| compound | symmetry | method | remark | ω<sub>max</sub>(Γ) [1/cm] |
|---|---|---|---|---|
| cubic GaCu<sub>2</sub>Mn | Fm-3m, cubic | SevenNet-0 (machine-learned potential) | without LO-TO splitting | 183 |